Simulation summary

Compound; Symmetry; System; Theory; Remark; Result
triclinic Pb4SSeTe2; #2; -; HSE06 hybrid DFT; -; "computed maximum gap around the Fermi energy 1.192 eV; computed electronic gap between occupied and empty levels 1.192 eV"
monoclinic SnSi2O6; #5; neutral Sn-site vacancy (V_Sn), 36-atom host supercell; B3LYP; doubtful; computed maximum gap around the Fermi energy 3.141 eV